Computed values

* TiN(111) terminated by a full O overlayer where the next N plane would sit, with one H per three O, reaction OH* + BuSH → SBu* + H2O (BuSH = butanethiol), 0.93 nm² periodic slab model: r²SCAN+rVV10 Bader partial charge on the reacting O atom in the transition-state structure -1.19 e, Bader partial charge on the reacting S atom in the transition-state structure -0.50 e, Bader partial charge on the reacting H atom in the transition-state structure 0.58 e
* CH₃NC(CH₂)NCH₃ on Si-terminated MnP-type RhSi(011), axes b < a < c: RPBE//rev-vdW-DF2 (remark: the same calculation in rev-vdW-DF2 missed its lab check) ΔEf (vs. CH₄(g), NH₃(g), H₂(g)) 5.68 eV
* a-In–Ga–Zn–O with cation ratio In:Ga:Zn = 10:1:1, Zn atom (bonded to 5 O at 1.91 to 2.43 Å), quenched, defect-free, sample ID 2: r²SCAN with semicore states (remark: such values missed their lab check; a learned potential made the glass; the sign means little, as η is near 1) electric quadrupole interaction constant C_Q(⁶⁷Zn) 21.2 MHz
* gaseous CdCl2, name: cadmium dichloride: ωB97M-V//ωB97X-D3(BJ) (remark: not checked against measurements) IP_ad 11.35 eV, VEA 0.47 eV, AEA 1.49 eV, vertical detachment energy of the anion 2.57 eV